DFT results

MACE-MPA-0 (machine-learned potential) run on Ag₄SnSe₅ (001) (No. 87), 8.2 Å thick film finished: surface energy γ = 0.26 J/m2
DFT-PBEsol run on Rh₃Pt (110) (No. 123), 3.8 Å thick film finished: surface energy γ = 2.63 J/m2
optB88-vdW run on FeIr2Rh (Pmm2), (110) surface, 8.7 Å film (remark: not the ground state; doubtful: it includes the strain energy of another functional's geometry) finished: surface energy γ = 2.48 J/m2
DFT-HSE06 run on IrZn₂Ge (0001) (No. 194), 12.3 Å thick film (remark: doubtful: it includes the strain energy of another functional's geometry) finished: surface energy γ = 1.15 J/m2
DFT-HSE06 run on ScHf₂N₃ (10-10) (No. 164), 8.2 Å thick film (remark: doubtful: it includes the strain energy of another functional's geometry) finished: surface energy γ = 3.08 J/m2
DFT-HSE06 run on 2H delafossite silver aluminate (10-10), 5.0 Å thick film finished: surface energy γ = 0.77 J/m2
r2SCAN+rVV10 run on CuGe2P3 (Imm2), (100) surface, 7.6 Å film finished: surface energy γ = 1.02 J/m2
DFT-HSE06 run on Mg₃Pd₄Al₂ (0001) (No. 164), 8.4 Å thick film (remark: doubtful: it includes the strain energy of another functional's geometry) finished: surface energy γ = 0.89 J/m2
DFT-r2SCAN run on PdGaAl (100) (No. 107), 8.3 Å thick film finished: surface energy γ = 1.10 J/m2
PET-OMat-S (machine-learned potential) run on Fe₂NiP (100) (No. 82), 8.9 Å thick film finished: surface energy γ = 2.05 J/m2
r2SCAN+rVV10 run on Ca₂Ni₂Zn (100) (No. 71), 4.1 Å thick film finished: surface energy γ = 1.08 J/m2
DFT-HSE06 run on VPd (001) (No. 129), 17.8 Å thick film (remark: doubtful: it includes the strain energy of another functional's geometry) finished: surface energy γ = 1.76 J/m2
MACE-MPA-0 (machine-learned potential) run on Co2Ga2Sn (P-3m1), (0001) surface, 14.6 Å film finished: surface energy γ = 1.42 J/m2
DFT-PBEsol run on Hf₃ZrPd₂ (110) (No. 99), 4.6 Å thick film finished: surface energy γ = 1.96 J/m2
DFT-r2SCAN run on Pt₅Ni (010) (No. 65), 11.6 Å thick film (remark: doubtful) finished: surface energy γ = 1.89 J/m2
DFT-HSE06 run on NiSeS (001) (No. 198), 11.3 Å thick film (remark: doubtful: it includes the strain energy of another functional's geometry) finished: surface energy γ = -0.14 J/m2